compound; method; remark; reaction energy for formation from Cu(s) and H2(g) [eV]
CuH on the Al/Cu-terminated (101) facet of the θ phase of CuAl2; r2SCAN+rVV10//rev-vdW-DF2; the same calculation in rev-vdW-DF2 missed its lab check; -0.21